Within r2SCAN+rVV10, one NH3 molecule in low-density a-SiO$_{2}$ (solute at rest in its lowest-energy site in one amorphous cell, centred 2.16 Å from the nearest atom of the solute-free host, minimum solute–host separation r(N–Si) = 1.90 Å) (remark: the glass is a bond-switching model) is found to have a highest harmonic frequency from the guest-only partial Hessian of 3510 cm⁻¹, a harmonic wavenumber ν̃ of the 2nd highest guest mode in a rigid glass matrix of 3470 cm⁻¹, a 3rd highest harmonic normal-mode frequency of the gas species with the glass network fixed of 3380 cm⁻¹, a 4th highest harmonic normal-mode frequency of the gas species with the glass network fixed of 1630 cm⁻¹, a 5th highest harmonic normal-mode frequency of the gas species with the glass network fixed of 1600 cm⁻¹ and a 6th highest harmonic normal-mode frequency of the gas species with the glass network fixed of 1340 cm⁻¹.